MoSi2 [I4/mmm], free-standing 1.17 nm thick (001) film, 9 atomic layers, both faces Si-terminated and cut 1.29 Å above the next Mo layer, with 9.7 H atoms/nm² adsorbed in an ordered layer on the top face
functional: r²SCAN
density of states at the Fermi level (per atom of the conductor): 0.356 states/(eV atom)

RuAl [Pm-3m], random distribution of ruthenium vacancies, 24% of Ru sites, equivalent to 11.8 per 100 total lattice sites
functional: GGA-PBEsol
density of states at the Fermi level: 0.67 states/(eV atom)

RhAl [Pm-3m], freestanding NW (wire axis ∥ [110], D = 1.52 nm), 58 atoms/cell, cell formula Al29Rh29
functional: PBEsol on rescaled r2SCAN geometries
remark: its moments gain little, and may vanish with more k-points
density of states at the Fermi level: 0.438 states/(eV atom)

Ta [Im-3m], suspended (110)-oriented film, 1.17 nm in thickness,, number of atomic layers N = 5
functional: PBEsol on rescaled r2SCAN geometries
density of states at the Fermi level: 1.31 states/(eV atom)

Cu [Fm-3m], suspended (110)-oriented film, 1.77 nm in thickness,, number of atomic layers N = 14
functional: PBEsol on rescaled r2SCAN geometries
density of states at the Fermi level: 0.296 states/(eV atom)

Al [Fm-3m], freestanding NW (wire axis ∥ [110], D = 1 nm), 14 atoms per unit cell
functional: PBEsol on rescaled r2SCAN geometries
density of states at the Fermi level: 0.660 states/(eV atom)

TiN [Fm-3m], oxygen atoms randomly occupying nitrogen lattice sites, 6% of N sites, equivalent to 2.9 per 100 total lattice sites
functional: LDA on PBEsol geometries
density of states at the Fermi level: 0.39 states/(eV atom)

IrAl [Pm-3m], suspended (110)-oriented film, 4.02 nm in thickness,, number of atomic layers N = 19
functional: PBEsol + non-self-consistent spin-orbit coupling on rescaled r2SCAN geometries
density of states at the Fermi level: 0.214 states/(eV atom)